Simulation summary

1. quadruple perovskite SrCu3Sn4O12, XPS O 1s signal: DFT-HSE06 binding energy with respect to the top of the valence band 526.99 eV
2. monoclinic ScSbSe3 (space group P2_1/m), p-type conduction: r²SCAN+SOC (remark: The undoped crystal's own electrons and holes change the coefficient by 10 μV/K or more up to 10¹⁸ per cm³ at 900 K, and the second set's often at heavier doping and lower temperature too. Those values hang on the gap, and on giving electrons and holes the same relaxation time. r2SCAN usually makes a gap too narrow. HSE06 gives these bands a gap of 1.08 eV) thermoelectric power (TEP) at 900 K with doping of 1e+18 per cubic centimetre 308 uV/K, thermoelectric power (TEP) at 900 K with doping of 1e+19 per cubic centimetre 367 uV/K, thermoelectric power (TEP) at 900 K with doping of 1e+20 per cubic centimetre 186 uV/K, thermoelectric power (TEP) at 900 K with doping of 1e+21 per cubic centimetre 52 uV/K
3. trigonal HgSb2 (space group P-3m1): DFT-r2SCAN bulk resistivity at room temperature 35 micro-ohm cm
4. tetragonal GeS2 (space group I-42d): DFT-r2SCAN thermal expansion contribution to the band gap temperature coefficient at 300 K 0.14 meV/K, implicit (lattice dilation) part of the zero-point bandgap correction 16 meV, band gap shift at 300 K due to zero-point and thermal lattice expansion 59 meV